DFT results

Within B3LYP-D4/C-PCM with no outer waters, the monoanion [Ba(C₆H₅O₇)(H₂O)₅]⁻ in water solution (distorted dodecahedral, singlet, ligand bound by 1 alcohol OH and 2 carboxyl O, protonated at coordinated alcohol O; ligand, in any protonation state: citrate) is found to have a d_min(Ba–O_carboxyl) of 2.707 Å, a max r(Ba–O) for bound carboxyl O of 2.830 Å, a bond length from Ba to the ligand's alcohol OH of 2.793 Å, a shortest barium–water bond length of 2.803 Å and a d_max(Ba–OH2) of 2.897 Å.